DFT results

the rutile GeO2 (100) surface (space group P4_2/mnm) (11.1 Å film) was studied in DFT-PBEsol, where its electron affinity χ equals 6.26 eV.

Within HSE03, the orthorhombic BaAg2HfSe4 (001) surface (space group I222) (12.7 Å film) is found to have an electron affinity χ of 3.52 eV.

Within rev-vdW-DF2, the tetragonal Li2TlAsS4 (100) surface (space group I-42m) (16.5 Å film) is found to have an electron affinity χ of 4.54 eV.

The (11-20) surface of SrFeO6I (space group P312) (10.4 Å film) was studied in DFT-r2SCAN (remark: not the ground state), where its electron affinity χ equals 5.14 eV.

Within DFT-PBEsol, the (100) surface of Ga3AlBAs5 (space group Imm2) (7.7 Å film) is found to have an electron affinity χ of 4.55 eV.

The (11-20) surface of SrAlSiH (space group P3m1) (16.8 Å film) was studied in DFT-HSE06, where its electron affinity χ equals 3.17 eV.

The neutral Se vacancy (V_Se) (next to 2 Hf and 1 Sn) in a sheet of HfSn2S2Se4 (27-atom cell) was studied in DFT-PBEsol, where its electron affinity χ equals 5.34 eV.

the trigonal CaAg2Se2 (11-20) surface (space group P-3m1) (4.3 Å film) was studied in DFT-PBEsol, where its electron affinity χ equals 3.55 eV.

Within HSE06@PBE, the cubic double perovskite Ba2YNbO6 (110) surface (5.9 Å film) is found to have an electron affinity χ of 2.47 eV.

An ultrathin sheet of monoclinic Pt3SeS5 (space group Cm) (2 layers) was studied in DFT (LDA) (remark: doubtful), where its electron affinity χ equals 4.73 eV.

the hexagonal EuCdPb (11-20) surface (space group P6_3mc) (5.0 Å film) was studied in DFT-r2SCAN, where its electron affinity χ equals 3.49 eV.

Within MS1, a sheet of Pt3PdSe8 is found to have an electron affinity χ of 4.57 eV.